Calculated properties

## tetragonal TaNi2Al5 (space group I4/mmm), tantalum-site tungsten, 1 in 5
optB88-vdW results
electronic density of states near the Fermi level (within about 0.4 eV): 0.350 states/eV per atom

## orthorhombic ordered Nb0.5Ta0.5W (space group Immm)
PET-OMat-S (machine-learned potential) results
cell volume per atom: 17 Å³ per atom

## CaPdCd (space group Pnma), neutral Pd-on-Cd antisite, 24-atom cell, from the pure elements
r2SCAN meta-GGA results
formation enthalpy: 0.1 eV

## La3Ga2Ge4, film, in (001) orientation,, about 8 Å thick (on the ordered crystal's own axes)
GAM results
work function: 3.7 eV